DFT results

crystal	symmetry	theory	largest lasting moment of a d shell in the paramagnet [μB]	largest instantaneous moment of a d shell [μB]	mass enhancement of the quasiparticles
cubic TaRu<sub>2</sub>In	Fm-3m, #225	PBEsol+DMFT	0.025	1.460	1.152